DFT results

Calculations on SbRh3 in Pm-3m (+2.4% biaxial strain in the (001) plane) with PBEsol+SOC yield a frequency of the lowest Γ-point optical mode (negative values denote imaginary frequencies) of 102.5 1/cm.

With r2SCAN0, we obtain for Ba3CaTe4 in Cmmm (+2% biaxial strain in the (001) plane) a calculated energy band gap of 3.17 eV.

Calculations on rhombohedral ScCd₃AlO₆ in R3m (at 12 GPa) with MACE-MPA-0 (machine-learned potential) yield a V/N of 12.7 A^3/atom.

With DFT-PBEsol, we obtain for Bi3O4I in P4/mmm a formation energy from the elements of -1.26 eV per atom.

Calculations on monoclinic InAl₂GaAsP₃ in Pm with PET-MAD-S 1.6 (machine-learned potential) (remark: without LO-TO splitting) yield an ω_max(Γ) of 421 1/cm.

With DFT-PBEsol, we obtain for SrMoS4 in I41/a a V/N of 25.1 A^3/atom.

Calculations on Ir3In2Al in P4/mmm (+1.2% biaxial strain in the (001) plane) with r2SCAN+SOC yield a V/N of 15.8 A^3/atom.

With HSE06+D3(BJ), we obtain for monoclinic ordered P₂Se₀.₇₅S₀.₂₅ in Cm (remark: doubtful: it includes the strain energy of another functional's geometry) a ΔH_mix relative to P₂Se (P21/m) and P₂S (P21/m) of 0.237 meV per atom.

Calculations on AlPSe3 in C2/m with HSE06+D3(BJ) yield a formation energy from the elements of -0.41 eV per atom.

Calculations on Hf2Zr2O in P4/mmm with DFT-PBEsol yield a V/N of 17.9 A^3/atom.

Calculations on tetragonal MoRh₂Al in P4/mmm with DFT-PBEsol yield a C44 of 174.0 GPa, an orientationally averaged unscreened plasma frequency of 5.204 eV, an unscreened plasma energy in the basal plane of 5.332 eV, a Drude plasma frequency for light polarized along c of 4.940 eV, an orientationally averaged ρλ figure of merit of 13.28 10⁻¹⁶ Ω m² and a ρλ perpendicular to the c-axis of 12.57 10⁻¹⁶ Ω m².

Calculations on trigonal LaSnSbO₆ in P312 with MACE-MPA-0 (machine-learned potential) (remark: without LO-TO splitting) yield an ω_max(Γ) of 637 1/cm.

Calculations on tetragonal Ru₂IrNi₂Al₅ in P4mm (+3% uniaxial strain along [100]) with PET-OMat-S (machine-learned potential) yield a V/N of 13.2 A^3/atom.

Calculations on tetragonal Cs₂AsCl₅ in I4mm (on the lattice of Fr2AsCl5) with M06-SX yield a calculated minimum vertical band gap of 4.706 eV.

With DFT-HSE06, we obtain for hexagonal Zr₃PtGa₅ in P6̄2m an electronic DOS in a window of about ±0.2 eV centered on the Fermi energy of 0.451 states/eV per atom.

With DFT (LDA), we obtain for monoclinic CoNiCu₁₀ in C2/m an electronic DOS in a window of about ±0.4 eV centered on the Fermi energy of 0.642 states/eV per atom, a spin polarization near EF of -32.58 % and a maximum spin magnetic moment on a single atom of 1.154 μ_B.

Calculations on tetragonal Ta₂PdSb₃ in P4̄m2 (on the lattice of Zr2PdSb3) with PET-OMAD-S (machine-learned potential) (remark: without LO-TO splitting) yield an ω_max(Γ) of 167 1/cm.

Calculations on KNaAsH in P3m1 with AK13 yield a direction-averaged hole mass mh (harmonic mean) of 1.570 m0.

With PET-OMat-S (machine-learned potential), we obtain for trigonal HgZn₅S₃Se₃ in P3m1 a frequency of the lowest Γ-point optical mode (negative values denote imaginary frequencies) of 26.28 1/cm, a directionally averaged lattice thermal conductivity κL at 300 K of 3.452 W/m-K, a 300 K lattice thermal conductivity (LTC) transverse to the c axis of 4.175 W/m-K, a c-axis component of the lattice thermal conductivity tensor at 300 K of 2.005 W/m-K and an isotropic average of the lattice thermal conductivity tensor at 300 K in the absence of isotopic disorder of 3.539 W/m-K.

With PET-OMAD-S (machine-learned potential), we obtain for orthorhombic ZrSnO₄ in Cmmm a V/N of 12.5 A^3/atom.

Calculations on tetragonal CsNaH₂I₄ in I422 with TPSSh yield a calculated minimum vertical band gap of 3.879 eV.

Calculations on rhombohedral CdB₂PbO₆ in R3̄ with revPBE0 (remark: without LO-TO splitting) yield an ω_max(Γ) of 1230 1/cm.

With DFT-PBEsol, we obtain for Si3GeO8 in R-3 a frequency of the lowest Γ-point optical mode (negative values denote imaginary frequencies) of 161.5 1/cm and a 300 K lattice thermal conductivity (LTC) transverse to the c axis of 13.78 W/m-K.

With mBEEF, we obtain for orthorhombic Ta₄CoCuAl₄ in Amm2 a net magnetic moment μ of 0.16 μB per atom.